Benchmark for GdCo4B4 (P42/nmc)

Lattice constant a
- calculated, PBE+U: 5.022 Å
- calculated, DFT-PBE: 5.017 Å
- lab: 5.043 Å (298 K)

Lattice constant c
- calculated, PBE+U: 7.012 Å
- calculated, DFT-PBE: 7.005 Å
- lab: 7.049 Å (298 K)